Calculated properties

DFT (PBE) gives a 2D sheet of Sn2HfTe3S2Se (in-plane strain: -0.5%, biaxial) an electronic density of states near the Fermi level (within about 0.2 eV) of 0.217 states/eV per atom, a strain-induced change in total energy of 0.446 meV/atom and a mean normal membrane stress (tension positive) of -0.336 N/m. LDA+SOC predicts that moncheite (platinum ditelluride) has an electronic density of states near the Fermi level (within about 0.2 eV) of 0.453 states/eV per atom and an average Fermi velocity of 5.760 10⁵ m/s.